DFT results

| Compound | Space group | Case | Method | Remark | Result |
|---|---|---|---|---|---|
| zinc-blende BP(110) surface | - | 11.3 Å slab | HSE06 | - | E_vac − E_CBM 4.98 eV |
| tetragonal SrScSi4(100) surface | I-4m2 | 8.4 Å slab | LDA | - | WF 3.56 eV |
| MgZnSe2 | P63mc | (10-10) surface, 3.6 Å film | LDA | - | surface energy 0.52 J m-2 |
| InAs | - | (110) film, ca. 9 Å thick, outermost arsenic exchanged for antimony | HSE06@PBE | doubtful: the k-mesh, or the interpolation on it, may be too coarse | E_vac − E_VBM 4.78 eV |
| monoclinic InAlPAs(010) surface | Pm | 18.4 Å slab | PBEsol | - | surface energy 0.69 J m-2 |
| triclinic IrRh2Co3 | P1 | - | r2SCAN+rVV10 | - | magnetic moment per atom 1.38 Bohr magnetons per atom |
| orthorhombic In2GaSb2As(100) surface | Imm2 | 8.8 Å slab | PBEsol | - | E_vac − E_CBM 3.87 eV |
| rhombohedral ordered GaP0.5Sb0.5(11-20) surface | R-3m | 7.4 Å slab | RPBE+D3 | doubtful: it includes the strain energy of another functional's geometry | surface energy 0.68 J m-2 |